First-principles data

Cu2O(100) with 5.6 bridging OH per nm² (a model of copper's native oxide), bis(ethylcyclopentadienyl)ruthenium adsorbed on a full inhibitor layer of bis(dimethylamino)dimethylsilane (bound by SiMe2(NMe2)2 + H* → SiC4H12N* + C2H7N; 1.4 per nm²), 1.43 nm² cell
functional: transition-state theory on optB88-vdW//r2SCAN+rVV10
remark: not checked against measurements; with estimated vibrations
activation energy for molecular desorption from the Arrhenius equation at 250 °C: 0.90 eV
lg(k_des/s⁻¹), molecular desorption, T = 150 °C: 7.5
lg(k_des/s⁻¹), molecular desorption, T = 250 °C: 9.6
lg(k_des/s⁻¹), molecular desorption, T = 350 °C: 11.0

a-SiO₂ in the dried state (surface concentration of free OH: 1.4/nm²) with Si sites that are strained and exposed, SiHCl3 adsorbed, 1.45 nm² cell
functional: transition-state theory on HSE06-D3(BJ)//r2SCAN+rVV10
remark: not checked against measurements; one patch of a glass that a learned potential made; the slab has a lower form
activation energy for molecular desorption from the Arrhenius equation at 250 °C: 0.60 eV
lg(k_des/s⁻¹), molecular desorption, T = 150 °C: 8.8
lg(k_des/s⁻¹), molecular desorption, T = 250 °C: 10.2
lg(k_des/s⁻¹), molecular desorption, T = 350 °C: 11.1
lg(k_des/s⁻¹), molecular desorption, T = 450 °C: 11.8

pristine Mo(110), tetrakis(tert-butoxo)hafnium adsorbed, 1.54 nm² cell
functional: transition-state theory on optB88-vdW//r2SCAN+rVV10
remark: not checked against measurements
activation energy for molecular desorption from the Arrhenius equation at 250 °C: 2.89 eV
lg(k_des/s⁻¹), molecular desorption, T = 150 °C: -10.6
lg(k_des/s⁻¹), molecular desorption, T = 250 °C: -3.9
lg(k_des/s⁻¹), molecular desorption, T = 350 °C: 0.5
lg(k_des/s⁻¹), molecular desorption, T = 450 °C: 3.7

a-Si₃N₄ with an areal density of 4.3 per nm² for NH₂ and 4.3 per nm² for NH, MoO2Br2 adsorbed on a full inhibitor layer of acetic acid (bound by AcOH + NH2* → C2H3O2* + NH3; 4.3 per nm²), 1.16 nm² cell
functional: transition-state theory on HSE06-D3(BJ)//r2SCAN+rVV10
remark: not checked against measurements; one patch of a glass that a learned potential made; the slab has a lower form; with estimated vibrations
activation energy for molecular desorption from the Arrhenius equation at 400 °C: 1.15 eV
lg(k_des/s⁻¹), molecular desorption, T = 250 °C: 6.6
lg(k_des/s⁻¹), molecular desorption, T = 400 °C: 9.1
lg(k_des/s⁻¹), molecular desorption, T = 550 °C: 10.6